Simulation summary

zircon-type GdAsO4 | DFT-r2SCAN | E_form: -2.57 eV atom⁻¹
hexagonal Re3Pt4 (P63/m, #176) | DFT-r2SCAN | E_form: -0.21 eV atom⁻¹
W31N48 (Amm2) | DFT-r2SCAN | E_form: -0.50 eV atom⁻¹
tetragonal Ba2Zn (I4/mmm, #139) | DFT-PBEsol | E_form: -0.12 eV atom⁻¹
orthorhombic SmZrO2N (Pmn21, #31) | DFT-r2SCAN | E_form: -3.05 eV atom⁻¹
hexagonal MoNiP (P-62m, #189) | DFT-r2SCAN | E_form: -0.58 eV atom⁻¹
monoclinic CsCuTiSeS2 (P21, #4) | r²SCAN+rVV10 | E_form: -1.27 eV atom⁻¹
orthorhombic K2(NO2)Br (Pbca, #61) | r²SCAN+rVV10 | E_form: -1.33 eV atom⁻¹
hexagonal NiRh3 (P63/mmc, #194) | DFT-r2SCAN | E_form: 0.03 eV atom⁻¹
rhombohedral TlLa7GaAl7O24 (R3, #146) | r²SCANh | E_form: -3.34 eV atom⁻¹
hexagonal KReN2 (P63/mmc, #194) | DFT-r2SCAN | E_form: -0.31 eV atom⁻¹
Cu7Mo3O15(ClO4)(OH) (P1) | DFT-HSE06 | E_form: -1.04 eV atom⁻¹
tetragonal Rb5Ag42 (P4/mmm, #123) | r²SCAN+rVV10 | E_form: 0.03 eV atom⁻¹
orthorhombic Zr2Ti19Al39 (Pmm2, #25) | DFT-r2SCAN | E_form: -0.47 eV atom⁻¹
orthorhombic LaCu3 (Immm, #71) | r²SCAN+rVV10 | E_form: -0.11 eV atom⁻¹
NiPd2Si3 (Pnma) | DFT-r2SCAN | E_form: -0.49 eV atom⁻¹